Simulation summary

- intermetallic Ti2Ni3Pd3 [C222]: r2SCAN density 9.260 g/cm^3, mean nearest-neighbor separation 2.593 Å, lattice parameter a 5.327 Å, unit-cell edge length b 7.466 Å, cell length c 5.331 Å, mean bond length at the Pd site for 12-fold coordination 2.663 Å